Computed values

| Formula | Case | Method | Remark | q for all E_F within the Ge band gap [e] |
|---|---|---|---|---|
| Ge dangling bond (backed by three O) with added OH near the interface of nitrided GeO2 on Ge(001) | within non-crystalline GeO2, 5.1 Å from interface no. 1 | HSE | one site in one model; shallow levels aren't counted; a lower structure may be missing | 0.00 |